* non-crystalline In–Ga–Zn oxide with [In]:[Ga]:[Zn] = 1:4:1, Ga atom (bonded to 5 O; 2.84 Å from the defect) at an O vacancy holding one H (charge +1; as H on metal; the missing O was bonded to 1 In, 1 Ga and 1 Zn; nearest metals Ga at 2.1 Å, Zn at 2.1 Å, In at 2.7 Å, Ga at 2.7 Å and Zn at 3.1 Å): LAK on r2SCAN geometries (remark: such values missed their lab check; a learned potential made the glass; the sign means little, as η is near 1) quadrupole coupling C_Q of ⁷¹Ga -9.8 MHz
* indium gallium oxide (amorphous, 1 In per 5 Ga), Ga atom (bonded to 4 O; 3.77 Å from the defect) at an O vacancy (charge 0; the missing O was bonded to 3 Ga; nearest metals Ga at 1.4 Å, Ga at 1.6 Å, Ga at 2.8 Å, Ga at 3.2 Å and Ga at 3.4 Å): r2SCAN (remark: such values missed their lab check; a learned potential made the glass) quadrupole coupling C_Q of ⁷¹Ga 13.2 MHz, field-gradient asymmetry η 0.34
* non-crystalline In–Ga–Zn oxide with [In]:[Ga]:[Zn] = 3:2:1, Ga atom (bonded to 5 O at 1.84 to 2.27 Å), non-defective cell, melt-quench realization 4: LAK on r2SCAN geometries (remark: such values missed their lab check; a learned potential made the glass) quadrupole coupling C_Q of ⁷¹Ga 16.6 MHz
* indium gallium oxide (amorphous, 1 In per 2 Ga), Ga atom (bonded to 5 O; 3.20 Å from the defect) at an O vacancy holding one H (charge -1; as H on metal; the missing O was bonded to 1 In and 2 Ga; nearest metals Ga at 1.6 Å, In at 1.7 Å, Ga at 2.1 Å, Ga at 3.2 Å and Ga at 3.8 Å): r2SCAN (remark: such values missed their lab check; a learned potential made the glass; metals trap two of the electrons, and in HSE06 such forms are almost never as stable as charge +1) quadrupole coupling C_Q of ⁷¹Ga 16.3 MHz, field-gradient asymmetry η 0.73
* amorphous Ga2O3, Ga atom (neighbours O at 1.82, 1.85, 1.96 and 1.97 Å; nearest metal Ga at 3.14 Å; 3.32 Å from the defect) at an O vacancy (charge +2; the missing O was bonded to 3 Ga; nearest metals Ga at 1.6 Å, Ga at 2.5 Å, Ga at 2.7 Å, Ga at 3.2 Å and Ga at 3.3 Å): HSE06 on r2SCAN geometries (remark: such values missed their lab check; a learned potential made the glass) quadrupole coupling C_Q of ⁷¹Ga -22.7 MHz, field-gradient asymmetry η 0.81
* non-crystalline In–Ga–Zn oxide with [In]:[Ga]:[Zn] = 2:3:1, Ga atom (bonded to 4 O; 2.55 Å from the defect) at interstitial H (charge -1; as a hydroxyl; nearest metals Zn at 2.3 Å, Zn at 2.4 Å, Ga at 2.5 Å, Ga at 2.6 Å and Zn at 2.7 Å): HSE06 on r2SCAN geometries (remark: such values missed their lab check; a learned potential made the glass; metals trap two of the electrons, and in HSE06 such forms are almost never as stable as charge +1; the sign means little, as η is near 1) quadrupole coupling C_Q of ⁷¹Ga 22.2 MHz
* indium gallium oxide (amorphous, 1 In per 1 Ga), Ga atom (bonded to 5 O; 3.25 Å from the defect) at an O vacancy (charge +2; the missing O was bonded to 3 In; nearest metals In at 2.7 Å, In at 2.7 Å, Ga at 2.8 Å, In at 2.9 Å and In at 3.2 Å): HSE06 on r2SCAN geometries (remark: such values missed their lab check; a learned potential made the glass) quadrupole coupling C_Q of ⁷¹Ga -18.2 MHz
* amorphous Ga-Zn oxide (Ga:Zn = 1:1), Ga atom (bonded to 4 O at 1.81 to 1.91 Å), defect-free, quenched sample 7: r2SCAN with semicore states (remark: such values missed their lab check; a learned potential made the glass) quadrupole coupling C_Q of ⁷¹Ga 17.5 MHz
* non-crystalline In–Ga–Zn oxide with [In]:[Ga]:[Zn] = 1:3:6, Ga atom (bonded to 4 O; 3.97 Å from the defect) at an O vacancy (charge 0; the missing O was bonded to 1 Ga and 3 Zn; nearest metals Ga at 1.6 Å, Zn at 1.6 Å, Zn at 2.1 Å, Zn at 2.4 Å and Ga at 3.4 Å): HSE06 on r2SCAN geometries (remark: such values missed their lab check; a learned potential made the glass) quadrupole coupling C_Q of ⁷¹Ga 26.3 MHz
* gallium zinc oxide (amorphous, 2 Ga per 1 Zn), Ga atom (bonded to 4 O at 1.82 to 1.88 Å), non-defective cell, melt-quench realization 4: r2SCAN with semicore states (remark: such values missed their lab check; a learned potential made the glass; the sign means little, as η is near 1) quadrupole coupling C_Q of ⁷¹Ga 14.9 MHz
* non-crystalline In–Ga–Zn oxide with [In]:[Ga]:[Zn] = 1:1:2, Ga atom (bonded to 4 O; 3.76 Å from the defect) at interstitial H (charge -1; as a hydroxyl; nearest metals Zn at 2.4 Å, Zn at 2.5 Å, Zn at 2.5 Å, Ga at 2.5 Å and Zn at 2.9 Å): r2SCAN (remark: such values missed their lab check; a learned potential made the glass; it may ionize in a larger cell; metals trap two of the electrons, and in HSE06 such forms are almost never as stable as charge +1) quadrupole coupling C_Q of ⁷¹Ga -10.2 MHz, field-gradient asymmetry η 0.87
* indium gallium oxide (amorphous, 2 In per 1 Ga), Ga atom (bonded to 4 O; 3.74 Å from the defect) at an O vacancy (charge +2; the missing O was bonded to 3 In; nearest metals In at 1.8 Å, In at 2.1 Å, In at 2.5 Å, In at 3.3 Å and Ga at 3.3 Å): LAK on r2SCAN geometries (remark: such values missed their lab check; a learned potential made the glass; includes a lasting rearrangement of the glass) quadrupole coupling C_Q of ⁷¹Ga -7.8 MHz
* gallium zinc oxide (amorphous, 5 Ga per 1 Zn), Ga atom (bonded to 4 O at 1.83 to 1.87 Å) (the 3rd highest in coupling of 3 such), non-defective cell, melt-quench realization 7: r2SCAN with semicore states (remark: such values missed their lab check; a learned potential made the glass) quadrupole coupling C_Q of ⁷¹Ga -12.5 MHz
* non-crystalline In–Ga–Zn oxide with [In]:[Ga]:[Zn] = 1:2:1, Ga atom (bonded to 5 O; to 4 O without the defect; 3.02 Å from the defect) at an O vacancy with one H 3.9 Å away (charge -1; as H on metal; the missing O was bonded to 1 In and 2 Ga; the metals nearest to the vacant site are In at 1.4 Å, Ga at 1.7 Å, Zn at 2.2 Å, Ga at 2.8 Å and Zn at 3.6 Å): r2SCAN (remark: such values missed their lab check; a learned potential made the glass; metals trap two of the electrons, and in HSE06 such forms are almost never as stable as charge +1) quadrupole coupling C_Q of ⁷¹Ga -12.5 MHz, field-gradient asymmetry η 0.65
* amorphous Ga-Zn oxide (Ga:Zn = 1:2), Ga atom (with a share of the trapped electrons; neighbours O at 1.90, 1.96 and 1.97 Å; nearest metal Zn at 2.38 Å; 2.71 Å from the defect) at an O vacancy holding one H (charge -1; as H on metal; the missing O was bonded to 1 Ga and 2 Zn; nearest metals Zn at 1.3 Å, Zn at 2.0 Å, Ga at 2.7 Å, Ga at 3.2 Å and Ga at 3.4 Å): HSE06 on r2SCAN geometries (remark: such values missed their lab check; a learned potential made the glass; metals trap two of the electrons, and in HSE06 such forms are almost never as stable as charge +1; the sign means little, as η is near 1) quadrupole coupling C_Q of ⁷¹Ga -21.7 MHz, field-gradient asymmetry η 0.95
* non-crystalline In–Ga–Zn oxide with [In]:[Ga]:[Zn] = 1:3:2, Ga atom (neighbours O at 1.90, 1.95, 1.98 and 2.03 Å; H at 1.69 Å; nearest metal Zn at 2.82 Å; 1.69 Å from the defect) at an O vacancy with one H 3.9 Å away (charge -1; as H on metal; the missing O was bonded to 1 Ga and 3 Zn; the metals nearest to the vacant site are Ga at 1.6 Å, Zn at 1.6 Å, Ga at 2.0 Å, Ga at 3.2 Å and Ga at 3.3 Å): r2SCAN (remark: such values missed their lab check; a learned potential made the glass; it may ionize in a larger cell; metals trap two of the electrons, and in HSE06 such forms are almost never as stable as charge +1) quadrupole coupling C_Q of ⁷¹Ga -20.0 MHz, field-gradient asymmetry η 0.78
* amorphous InGaZnO4 (cooled at 3 K/ps), Ga atom (bonded to 4 O; 3.95 Å from the defect) at an O vacancy (charge +2; the missing O was bonded to 1 Ga and 2 Zn; nearest metals Zn at 2.2 Å, Ga at 2.7 Å, Zn at 2.8 Å, Zn at 3.0 Å and Ga at 3.5 Å): HSE06 on r2SCAN geometries (remark: such values missed their lab check; a learned potential made the glass; includes a lasting rearrangement of the glass) quadrupole coupling C_Q of ⁷¹Ga 15.0 MHz